Simulation summary

Crystal & System & Functional & Remark & Hf 4f7/2 chemical shift referenced to the substrate's own Hf 4f7/2 line [eV] \\
\hline
amorphous HfO2 with 6.7 F per nm² & surface Hf atom (bonded to 6 O, and to Cl of the adsorbate; 3.5 Å below the adsorbate-free surface's top heavy atom) beside reacted Si2Cl6 (split into Cl5FSi2 (with F from the slab, on Hf) and Cl (on Hf)), coverage 0.84 per nm² & PBEsol ΔSCF on r2SCAN+rVV10 geometries & its lab check passed, but had no case like this; one small patch, and a learned potential made the glass; the surface is metastable, as it has a lower form; other products may be lower; less sure for a transition metal in a compound & 0.31 \\